Computed values

Hf4ZrN4 (space group I4/m)
functional: r2SCAN, from the optical spectrum
plasma energy of the free electrons: 4.55 eV

Ti4SiN2 (space group Cmcm)
functional: r2SCAN, from the optical spectrum
plasma energy of the free electrons: 3.03 eV

Li2Sr3Nb4O13 (space group I4/mmm)
functional: r2SCAN, from the optical spectrum
plasma energy of the free electrons: 2.95 eV

O1 Ta6 (space group C2/m, no. 12)
functional: r2SCAN, from the optical spectrum
plasma energy of the free electrons: 4.19 eV

Al1 Ca7 O2 Tl2 (space group Amm2, no. 38)
functional: r2SCAN, from the optical spectrum
plasma energy of the free electrons: 2.38 eV

Pd2 Si1 Tm1 (space group Pnma, no. 62)
functional: r2SCAN, from the optical spectrum
plasma energy of the free electrons: 2.59 eV

Ca3 Cu6 Zn2 (space group Im-3m, no. 229)
functional: r2SCAN, from the optical spectrum
plasma energy of the free electrons: 4.34 eV

Ag3Al4 (space group R-3m)
functional: r2SCAN+D4, from the optical spectrum
plasma energy of the free electrons: 7.23 eV

PrRe4Si2 (space group Cmmm), wavelength: 633, thickness: 10
functional: PBEsol, from the optical spectrum
plasma energy of the free electrons: 3.86 eV

Co3 Ga2 Ge1 (space group Cmmm, no. 65)
functional: r2SCAN, from the optical spectrum
plasma energy of the free electrons: 5.59 eV

A15 V3Ge (space group Pm-3n), wavelength: 633, thickness: 10
functional: PBEsol, from the optical spectrum
plasma energy of the free electrons: 3.47 eV

Ir5Ge7 (space group I4mm)
functional: r2SCAN, from the optical spectrum
plasma energy of the free electrons: 2.53 eV